Simulation summary

1. Te substituting for Ge at the NiGe(101)/Ge(111) interface, areal density 1.79 × 10¹⁴ cm⁻²: r2SCAN (remark: the reference site may not be converged; an idealized interface; this method failed its lab check) solute segregation energy ΔE_seg referenced to a bulk-like site in Ge -2.55 eV, E(solute at interface) − E(solute in bulk NiGe) -1.25 eV, solute partitioning energy from germanium into NiGe -1.30 eV
2. orthorhombic CaBr2(110) with a hexagonal BeO(11-20) overlayer: r2SCAN+rVV10 with HSE06 band edges VBM of BeO relative to CaBr2 -0.46 eV, CBM of BeO relative to CaBr2 3.25 eV
3. interface between Ir(001) and WSi2(101): r2SCAN+rVV10 interface spacing 1.73 angstrom
4. Fm-3m HfO2(111) on P4/nmm BaZrN2(001): r2SCAN+rVV10 with HSE06 band edges VBM of HfO2 relative to BaZrN2 -2.82 eV, CBM of HfO2 relative to BaZrN2 0.63 eV
5. Si(100) contacted by Hf3Si2, with Pt segregation: r2SCAN specific interface energy γi 0.52 J m⁻²
6. AlGaN2(0001) contacted by PdH: r2SCAN with HSE06 band edges (remark: this method failed its lab check) barrier height ΦBn 2.44 eV, barrier height ΦBp 1.74 eV
7. cubic SnF3(100) with a cubic YNiBi(100) overlayer: r2SCAN+rVV10 with HSE06 band edges VBM of YNiBi relative to SnF3 3.80 eV, CBM of YNiBi relative to SnF3 0.05 eV
8. interface between Pt3Sn(111) and polar orthorhombic hafnia-type HfO2(110): r2SCAN+rVV10 with HSE06 band edges barrier height ΦBn 3.21 eV
9. Cd0.5Mg0.5Te–CdS0.1875Se0.3125Te0.5 heterointerface, (001) orientation, at the in-plane lattice constant of CdSe0.4375Te0.5625: HSE06 + spin-orbit coupling CBM of CdS0.1875Se0.3125Te0.5 relative to Cd0.5Mg0.5Te -0.879 eV, VBM of Cd0.5Mg0.5Te relative to CdS0.1875Se0.3125Te0.5 0.016 eV, computed bandgap of Cd0.5Mg0.5Te 2.073 eV, computed bandgap of CdS0.1875Se0.3125Te0.5 1.210 eV
10. SiGe(100) contacted by CoSi2: r2SCAN with HSE06 band edges barrier height ΦBn 0.72 eV, barrier height ΦBp 0.32 eV
11. amorphous Ti0.7Y0.3O1.85 on GaN: r2SCAN with hybrid band edges (remark: a learned potential made the glass; this method failed a lab check: barrier for electrons) electron injection barrier 0.852 eV
12. cubic Pd3Sn(111) on rhombohedral Ge4As2Te7(0001): r2SCAN+rVV10 with HSE06 band edges (remark: this method failed a lab check: a barrier's change between two metals on one substrate) barrier height ΦBp 0.08 eV
13. tetragonal TiH2(112)/cubic TiN(100) interface: r2SCAN+rVV10 work of separation 2.62 J m⁻², shortest interfacial contact distance 2.05 angstrom, Φ(TiH2) − Φ(TiN) 0.42 eV
14. F-43m CuI(100) on F-43m ZnTe(100), fit 2: r2SCAN+rVV10 work of separation 1.18 J m⁻², shortest interfacial contact distance 2.51 angstrom, interfacial dipole step Δ_dip 0.19 eV
15. NbPd3 on H-terminated diamond(001): r2SCAN with HSE06 band edges (remark: this method failed its lab check) barrier height ΦBn 4.86 eV, barrier height ΦBp 0.43 eV
16. film of WZr on HfO2: r2SCAN with HSE06 band edges (remark: a learned potential made the glass; doubtful) barrier height ΦBp 4.353 eV